When MgZnO2 (Pmc21) with Ce on 12.5% of the Zn sites (2.6×10²¹ cm⁻³) (ordered alloy, periodic array of neutral dopants, at the undoped r2SCAN lattice, no spin-orbit coupling) is calculated with DFT-r2SCAN (remark: the same calculation in HSE06 missed its lab check; dopant states pin the Fermi level, so the carrier count is an estimate), the rigid-band electron optical mass along [100] of the dopant-free host at the same carrier concentration is 0.548 m_0, the b-axis optical mass m*_opt (undoped host, rigid bands, same electron concentration) is 0.568 m_0 and the m*_opt ∥ c (undoped host, rigid bands, same n) is 0.556 m_0.